Simulation summary

Compound & Symmetry & Case & Theory & Result \\
\hline
SiSn & R-3m & -0.5% uniaxial strain along [0001] & HSE06 hybrid DFT & theoretical band gap 0.00 eV \\
Mo$_{3}$AlGa$_{2}$Sb$_{3}$ & Fmm2 & - & DFT (PBEsol) & lowest optical phonon at the zone centre (negative if imaginary) 106.0 cm⁻¹ \\